insertion GeH2 + H3Ge–OH → H3Ge–GeH2–OH by CCSD(T) at the basis limit => binding energy Eb of the complex 63.28 kJ mol⁻¹, insertion barrier relative to separated reactants -3.80 kJ mol⁻¹, ΔE of reaction -174.92 kJ mol⁻¹
the insertion of AlH into H3Si-NH2 by OrbMol (a learned potential, on PBE0 structures) => binding energy Eb of the complex 8.25 kJ mol⁻¹, insertion barrier relative to separated reactants 52.30 kJ mol⁻¹, ΔE of reaction -151.28 kJ mol⁻¹
CF2 insertion into H3Si-Cl by OrbMol (a learned potential, on PBE0 structures) => binding energy Eb of the complex 5.96 kJ mol⁻¹, insertion barrier relative to separated reactants 53.35 kJ mol⁻¹, ΔE of reaction -85.20 kJ mol⁻¹
the insertion of CF(OH) into H3Si-PH2 by MP2 (PySCF) => binding energy Eb of the complex 24.34 kJ mol⁻¹, insertion barrier relative to separated reactants 54.44 kJ mol⁻¹, ΔE of reaction -157.15 kJ mol⁻¹
insertion AlF + H3Ge–NHSiH3 → H3Ge–AlF–NHSiH3 by HSE06 (Psi4) => binding energy Eb of the complex 19.99 kJ mol⁻¹, insertion barrier relative to separated reactants 36.08 kJ mol⁻¹, ΔE of reaction -179.58 kJ mol⁻¹
the insertion of Al(OH) into H3Ge-OH by CCSD(T) (PySCF, jul-cc-pV(D+d)Z) => binding energy Eb of the complex 46.18 kJ mol⁻¹, insertion barrier relative to separated reactants 11.77 kJ mol⁻¹, ΔE of reaction -189.06 kJ mol⁻¹
insertion SiHCl + H3Si–NH2 → H3Si–SiHCl–NH2 by OrbMol (a learned potential, on PBE0 structures) => binding energy Eb of the complex 85.95 kJ mol⁻¹, insertion barrier relative to separated reactants -20.91 kJ mol⁻¹, ΔE of reaction -193.26 kJ mol⁻¹
insertion AlF + H3SiH2Si–OH → H3SiH2Si–AlF–OH by CCSD(T) (PySCF, jul-cc-pV(D+d)Z) => binding energy Eb of the complex 33.32 kJ mol⁻¹, insertion barrier relative to separated reactants 39.56 kJ mol⁻¹, ΔE of reaction -118.66 kJ mol⁻¹